First-principles data

Hg1 Mg3 S1 Te4 Zn1 (Cm) was studied in DFT-PBEsol (remark: doubtful: the gap is so narrow that the bands may be inverted), where its reciprocal of the direction-averaged inverse hole effective mass equals 0.198 m_e.
Within vdW-DF-C09, the (10-10) surface of CsSnBi (P63mc) (7.9 Å film) is found to have a work function of 3.11 eV.
an Y5 Zn1(101) slab (P4/mmm) (t_film = 10.2 Å) was studied in DFT-PBEsol, where its average nearest-neighbor distance equals 3.177 Å, its separation of the film's two opposite outermost atomic planes equals 8.819 Å and its shortest interatomic distance d_min equals 2.974 Å.
a Mg2 Pt3 Ta1(101) slab (P4/mmm) (t_film = 11.1 Å) was studied in DFT-HSE06 (remark: doubtful: it includes the strain energy of another functional's geometry), where its E_surf equals 1.90 J/m².
In on the vanadium site in vanadium monosulfide (P-6m2) (substitution level 1/18) was studied in PBEsol+DMFT, where its largest screened d-shell local moment in the paramagnetic phase equals 0.410 μ_B and its largest instantaneous d-shell magnetic moment equals 1.961 μ_B.
Within DFT (LDA), the (010) surface of orthorhombic NiGe (Pnma) (6.9 Å film) (remark: doubtful: it includes the strain energy of another functional's geometry) is found to have an E_surf of 1.80 J/m².
In2 N1 P1 (P3m1) was studied in DFT-PBEsol, where its calculated HOMO-LUMO gap equals 0.000 eV.
In1 Ti2 (Cmcm) was studied in DFT-HSE06, where its density of states within about 0.4 eV of the Fermi energy equals 0.599 states/eV per atom.
Within DFT-HSE06, a neutral Pt-on-Si antisite defect (site 3 of 3) in Ir3 Pt1 Si4 Y2 (P-4m2) (30-atom supercell) is found to have a density of states within about 0.4 eV of the Fermi energy of 0.386 states/eV per atom.
Ba on the Cs site in Ag1 Br6 Cs2 Cu1 (I4/mmm) (with 25% barium) was studied in SCAN+rVV10 (remark: doubtful), where its net μ_spin per cell equals 0.226 μ_B and its largest single-site spin moment (m_max) equals 0.035 μ_B.
Cu3 V1 Zr2 (R-3m) was studied in DFT-PBEsol, where its bulk modulus K equals 138 GPa.
Within rVV10, a 2D slab of Br2 Co1 O3 Sb2 (P-1) (2-layer) (remark: not the ground state) is found to have an ionisation energy of 5.48 eV.
Within DFT-PBEsol, As1 H3 K3 Na3 P2 (R3) is found to have a longitudinal sound speed in the polycrystalline material of 3.911 km s⁻¹, a transverse wave speed c_T in a polycrystalline solid of 2.146 km s⁻¹ and a Debye temperature derived from elastic moduli of 251.0 K.
Within BEEF-vdW, a neutral Nb-on-Ru antisite defect (site 1 of 3) in Al4 Nb2 Ni3 Ru3 (P1) (relative to the pure elements, supercell of 36 atoms) (remark: doubtful: it includes the strain energy of another functional's geometry) is found to have a formation energy E_f of 1.16 eV.
Within rVV10, Hf3 S2 Se6 Zr1 (Pm) is found to have a lowest zone-centre optic mode frequency (negative when imaginary) of 36.71 cm⁻¹.
P on the Ge site (site 1 of 6) in Ge3 Si1 Sn1 (Cm) (substitution level 1/18) was studied in DFT-PBEsol (remark: doubtful), where its substitution energy E_sub equals 0.35 eV.